r2SCAN molecular dynamics predicts that one impact of a neutral 25 eV H atom on (100)-oriented silicon with 13.5 × 10¹⁴ fluorine atoms/cm² added to its bare p(2×2) asymmetric-dimer surface (normal incidence at 0 K, aimed 0.1 Å off the highest Si, the path missing an F 0.8 Å above the top by 1.30 Å and a second F 0.6 Å above the top by 1.50 Å) (remark: not checked against measurements; the pseudopotentials make the closest collision's repulsion too low; one trajectory, not a mean) has a final number of broken substrate bonds of 0.00.
r2SCAN molecular dynamics gives one impact of a neutral 15 eV Ar atom on Si0.5Ge0.5(100)-2×1 passivated with one chlorine atom per dimer atom (normal incidence, b(Cl) = 0.53 Å and b(Ge) = 1.22 Å, with Cl 2.0 Å above the top and Ge at it, Ts = 0 K) (remark: not checked against measurements; one trajectory, not a mean) a final number of broken substrate bonds of 0.00.
r2SCAN molecular dynamics predicts that one impact of a neutral 35 eV Ar atom on free monolayer of h-BN (incident along the normal, on a line that passes 0.71 Å from B at the top and 0.73 Å from N at the top, slab at 0 K) (remark: not checked against measurements; one trajectory, not a mean) has a final number of broken substrate bonds of 0.00.
PBEsol molecular dynamics gives one impact of a neutral 25 eV Ne atom on rearranged form of amorphous Si3N4 with NH2 and NH (incident along the normal, aimed at a point 0.1 Å from the highest Si atom, on a line that passes 0.60 Å from H 0.7 Å above the top and 0.66 Å from N at the top, slab at 0 K) (remark: not checked against measurements; one trajectory, not a mean; a learned potential made the glass) a post-relaxation number of broken bonds between the remaining slab atoms of 2 and a count of newly formed bonds among the remaining slab atoms after relaxation of 2.